At the r2SCAN+rVV10 level, BiLaK₂Te₄ in P2/m shows a highest lattice vibrational frequency of 162 1/cm, a highest LO phonon frequency at Γ of 162 1/cm, a phonon band center of 91 1/cm, a Debye temperature θD from the average phonon frequency of 175 K, a largest gap in the phonon spectrum of 0 1/cm and a ZPVE of 17.0 meV/atom.
At the r2SCAN and r2SCAN+rVV10 level, Bi₂OSe₂ in Cmc2₁ shows a highest infrared-active longitudinal optical mode frequency of 483 1/cm.
According to r2SCAN+U, FeSm₃O₆ in Cmc2₁ has a NN Fe–O separation of 1.89 angstrom and a NN Sm–O separation of 2.27 angstrom.
According to r2SCAN+SOC, conduction electrons in V₂MgAg₂BaO₈ in P3̄ (remark: The electrons are so heavy that they may hop rather than move in bands, which the calculation assumes) has a thermopower at 600 K for a doping level of 1e+18 cm⁻³ of -871 μV/K, a thermopower at 600 K for a doping level of 1e+19 cm⁻³ of -673 μV/K, a thermopower at 600 K for a doping level of 1e+20 cm⁻³ of -474 μV/K and a thermopower at 600 K for a doping level of 1e+21 cm⁻³ of -278 μV/K.
According to r²SCAN, Pt3Si in Pnma (at 300 K) (remark: metallic, and in good metals electrons carry most of the heat; the lattice part leaves out scattering by electrons, so may be too high) has an electronic thermal conductivity κe at 300 K estimated using the Wiedemann-Franz law of 20 W/m-K, a lattice thermal conductivity along the a axis of 1.1 W/m-K, a κph ∥ b of 1.2 W/m-K and a phonon thermal conductivity parallel to c of 0.87 W/m-K.
According to r2SCAN and r2SCAN+rVV10, Sm₂BaSe₄ in Pnma has a highest infrared-active longitudinal optical mode frequency of 219 1/cm.
According to r²SCAN, hexagonal Al₄SiC₄ has a S11 + S12 at 0 K of 2.11 1/TPa, a s13(0 K) of -0.28 1/TPa and a s33(0 K) of 2.62 1/TPa.
According to r2SCAN+U, SnMn₂CaO₆ in R3 has an rms displacement of O along c at 298 K of 0.083 angstrom and a r.m.s. amplitude of thermal vibration of O transverse to the c-axis at T = 298 K of 0.077 angstrom.
At the r2SCAN+U level, Ca6Ni5O15 in P21 (at 300 K) shows a 50% quantile of the κL-weighted phonon frequency distribution for a 100 nm grain size of 68 1/cm and a 90% quantile of the κL-weighted phonon frequency distribution for a 100 nm grain size of 176 1/cm.
According to r²SCAN, AlCu₂BS₄ in I4̄ has a F_vib including zero-point energy at 50 K of 55 meV/atom, a F_vib including zero-point energy at 100 K of 53 meV/atom, a F_vib including zero-point energy at 200 K of 41 meV/atom, a F_vib including zero-point energy at 298 K of 21 meV/atom, a F_vib including zero-point energy at 600 K of -80 meV/atom and a F_vib including zero-point energy at 1000 K of -269 meV/atom.
According to r2SCAN+rVV10, AsSeI in P2₁/c (at 600 K) has a cubic-to-harmonic force ratio in percent at classical thermal displacements of 25, a percent of heat-carrying phonon scattering due to four-phonon processes of 17 and a percentage of lattice thermal conductivity from wave-like tunnelling of 17.
At the HSE level, the O 1s photoelectron line of C₆H₁₁N₉O₁₀ in P2₁ shows a binding energy below the valence band edge of 529.88 eV.
At the r2SCAN+SOC level, holes in scheelite-type LuVO4 in I41/a shows a thermopower at 300 K for a doping level of 1e+18 cm⁻³ of 726 μV/K, a thermopower at 300 K for a doping level of 1e+19 cm⁻³ of 527 μV/K, a thermopower at 300 K for a doping level of 1e+20 cm⁻³ of 332 μV/K and a thermopower at 300 K for a doping level of 1e+21 cm⁻³ of 156 μV/K.
According to GGA-PBEsol, Mn₂HfSi₂ in I4/mmm has an electronic mean free path λ at T = 300 K weighted by contribution to the current of 10 nm and a spin polarisation of the current towards the majority spin of 37 %.
According to r2SCAN+rVV10, CdI2-type hafnium disulphide (at 300 K) has a 50% quantile of the κL-weighted phonon frequency distribution of 45 1/cm and a 90% quantile of the κL-weighted phonon frequency distribution of 119 1/cm.
According to r²SCAN, NaCu2O2 in Pnma has an rms displacement of Na along the a axis at 298 K of 0.094 angstrom, a root-mean-square displacement of sodium atoms along b at 298 K of 0.093 angstrom, an rms displacement of Na along c at 298 K of 0.114 angstrom, an rms displacement of Cu along the a axis at 298 K of 0.094 angstrom, a root-mean-square displacement of copper atoms along b at 298 K of 0.087 angstrom and an rms displacement of Cu along c at 298 K of 0.096 angstrom.